DFT results

crystal & space group & theory & shear modulus of elasticity [GPa] & tensile modulus [GPa] \\
\hline
rhombohedral Ba$_3$Sc$_4$O$_9$ & R$\bar{3}$m, #166 & r2SCAN & 68 & 174 \\
tetragonal LaNiSi & I4$_1$md, #109 & r2SCAN & 34 & 92 \\
cubic Tl$_3$SbTe$_4$ & I$\bar{4}$3m, #217 & r²SCAN+rVV10 & 4 & 11 \\
tetragonal SrGd$_2$Mg$_2$ & I4/mmm, #139 & PBE & 18 & 45 \\
Y2NbB4N & P63/mmc & r2SCAN & 181 & 421 \\
Li2SiN2 & I-42d & r2SCAN & 94 & 221 \\
Rh4CuAl3 & P4/mmm & r2SCAN & 108 & 277 \\
cubic Ti$_3$Ga & Pm$\bar{3}$m, #221 & r2SCAN & 72 & 180 \\